{"formula": "L12 Al3Lu(111) with one adsorbed Cl atom per cell", "case": "120 Å² surface cell", "xc": "DFT (r2SCAN)", "remark": "not checked against measurements", "k∥-conserving fraction of electron reflection": 0.82, "fraction of electrons undergoing interband reflection": 0.32}
{"formula": "N-bonded Hi⁺ at the (11-20) 180° domain wall in w-AlN", "case": "armchair inversion domain boundary, defect charge state +1, one defect per 107 Å² of wall area, wall kept planar as it moves", "xc": "r2SCAN+rVV10", "remark": "not checked against measurements", "pristine-wall migration barrier for the same area of wall [eV]": 2.042}